Simulation summary

vdW-DF2 run on SiH3(NMe2) adsorbed on bare Co(0001), coverage 1.19 per nm², reacted: split into SiC2H8N (on Co) and H (on Co), 1 Si-H bond opened (remark: the same calculation in r2SCAN+rVV10 missed its lab check; other products may be lower) finished: energy change on reactive adsorption of the gas-phase molecule (negative if exothermic) = -1.07 eV
HSE06-D3//r2SCAN+rVV10 run on atomic F adsorbed on α-cristobalite SiO2(101) with 4.9 OCH3 per nm², coverage 0.61 per nm², reacted: HF (with H from the surface, unbound) (remark: not checked against measurements; other products may be lower) finished: energy change on reactive adsorption of the gas-phase molecule (negative if exothermic) = -2.04 eV
HSE06-D3//r2SCAN+rVV10 run on AlMe3 adsorbed on GaAs(100)-(2×2), ending in As-S pairs, coverage 0.78 per nm², reacted: split into AlC2H6 (on As and S) and CH3 (on As), 1 Al-C bond opened (remark: not checked against measurements; counts from the monomer, though the vapour can be largely dimers; other products may be lower) finished: energy change on reactive adsorption of the gas-phase molecule (negative if exothermic) = -1.87 eV
rev-vdW-DF2//r2SCAN+rVV10 run on HCHO adsorbed on Si(100)-(2×1), with one H on each dimer atom, coverage 0.85 per nm², reacted: CH3O (with H from the surface, on Si) (remark: not checked against measurements; other products may be lower) finished: energy change on reactive adsorption of the gas-phase molecule (negative if exothermic) = -1.91 eV
RPBE-D3//r2SCAN+rVV10 run on HfCp(NMe2)3 adsorbed on bare bixbyite In2O3(111), coverage 0.56 per nm², reacted: split into HfC11H22N3 (on O) and H (on O), 1 C-H bond opened (remark: not checked against measurements; electrons probably enter the slab's conduction band, so it's sensitive to the cell and method; other products may be lower) finished: energy change on reactive adsorption of the gas-phase molecule (negative if exothermic) = -1.78 eV
RPBE-D3//r2SCAN+rVV10 run on Hf(NEtMe)4 adsorbed on amorphous InGaZnO4 with 6.9 OH per nm², coverage 0.43 per nm², reacted: HfC12H33N4 (with H from the surface, on Ga and O) (remark: not checked against measurements; one small patch, and a learned potential made the glass; the surface is metastable, as it has a lower form; other products may be lower) finished: energy change on reactive adsorption of the gas-phase molecule (negative if exothermic) = -3.47 eV
vdW-DF2 run on SiHMe3 adsorbed on bare Mo(110), coverage 0.89 per nm², reacted: split into SiC3H9 (on Mo) and H (on Mo), 1 Si-H bond opened (remark: the same calculation in r2SCAN+rVV10 missed its lab check; other products may be lower) finished: energy change on reactive adsorption of the gas-phase molecule (negative if exothermic) = -0.80 eV
rev-vdW-DF2//r2SCAN+rVV10 run on HBr on hydroxylated bixbyite Y₂O₃(111) with 3.1 bridging OH per nm², coverage 0.52 per nm², reacted: split into Br (on Y) and H (on O), 1 Br-H bond opened (remark: not checked against measurements; other products may be lower) finished: energy change on reactive adsorption of the gas-phase molecule (negative if exothermic) = -2.73 eV
rev-vdW-DF2 run on TiCl₄ on clean IrO₂(110), coverage 0.83 per nm², reacted: split into TiCl3 (on Ir and O) and Cl (on Ir), 1 Ti-Cl bond opened (remark: the same calculation in r2SCAN+rVV10 missed its lab check; the thin slab distorts; other products may be lower) finished: energy change on reactive adsorption of the gas-phase molecule (negative if exothermic) = -4.88 eV
rev-vdW-DF2//r2SCAN+rVV10 run on SiCl₄/β-Si₃N₄(0001) adsorption system, bare surface, coverage 0.67 per nm², reacted: split into SiCl3 (on N and Si) and Cl (on Si), 1 Si-Cl bond opened (remark: not checked against measurements; the surface is metastable, as it has a lower form; other products may be lower) finished: energy change on reactive adsorption of the gas-phase molecule (negative if exothermic) = -3.02 eV
vdW-DF2 run on tricarbonyl(1,3-cyclohexadiene)ruthenium adsorbed on bare β-Mo2N(001), coverage 0.69 per nm², reacted: split into RuC8H8O2 (on Mo and N) and CO (on Mo), 1 Ru-C bond opened (remark: the same calculation in r2SCAN+rVV10 missed its lab check; the surface is metastable, as it has a lower form; other products may be lower) finished: energy change on reactive adsorption of the gas-phase molecule (negative if exothermic) = -1.80 eV
rev-vdW-DF2 run on TMSCl adsorbed on the clean Rh(111) surface, coverage 1.01 per nm², reacted: split into SiC2H6 (on Rh), CH3 (on Rh) and Cl (on Rh), 1 Si-C and 1 Si-Cl bonds opened (remark: the same calculation in r2SCAN+rVV10 missed its lab check; other products may be lower) finished: energy change on reactive adsorption of the gas-phase molecule (negative if exothermic) = -1.65 eV